First-principles data

- LaF3(0001) surface, ligand transfer F* + B(CH3)3 → CH3* + BF(CH3)2, which hands CH3 to a top La atom (originally bonded to 9 F), 1.33 nm^2 surface supercell: RPBE//r2SCAN+rVV10 (remark: not checked against measurements) reactant adsorption energy before reaction (negative means binding) 0.47 eV, energy of the separated products relative to the separated reactants 1.52 eV, final-state energy before desorption, relative to the separated reactants 1.71 eV, energy to desorb the gaseous product -0.19 eV
- otherwise clean AlN(10-10), reaction GeH4(g) + NH2* → NH(GeH3)* + H2(g) (exchange with a surface group; the molecule's Ge atom gives one of its own H atoms to the leaving group, and takes the surface's) at a surface Al atom, a neighbouring N bears H, 1.23 nm² cell: rev-vdW-DF2//r2SCAN+rVV10 (remark: not checked against measurements; the reference surface relaxed to a lower form; the surface rearranged as it relaxed) reactant adsorption energy (negative if bound) -0.48 eV, reaction energy with both reactants and products at infinite separation 0.29 eV, product-complex energy relative to the separated reactants (products adsorbed, not yet desorbed) 0.06 eV, desorption energy of the volatile product 0.23 eV
- fluorinated (10-10)-oriented wurtzite ZnO, fluorine areal density 11.9×10¹⁴ cm⁻², ligand transfer F* + BFCl2 → Cl* + BF2Cl, which hands Cl to a top Zn atom (originally bonded to 4 F and 1 O), 1.34 nm^2 surface supercell: ωB97M-V//r2SCAN+rVV10 (remark: not checked against measurements; the surface is metastable, as it has a lower form) reactant adsorption energy before reaction (negative means binding) -1.08 eV, energy of the separated products relative to the separated reactants -1.17 eV, final-state energy before desorption, relative to the separated reactants -2.11 eV, energy to desorb the gaseous product 0.93 eV
- clean InN (11-20), reaction C3H8(g) → CH(CH3)2* + H* (dissociative adsorption; CH(CH3)2 goes to the In atom and H to the N atom) at two bonded surface atoms (bare In and bare N), periodic surface cell, 1.40 nm²: HSE06-D3(BJ)//r2SCAN+rVV10 (remark: not checked against measurements) reactant adsorption energy (negative if bound) -0.57 eV, reaction energy at the most stable site found, from separated reactants to product -1.19 eV